| crystal | space group | functional | formation energy [eV per atom] |
|---|---|---|---|
| ZrTe | P-6m2 | OFR2 | -1.02 |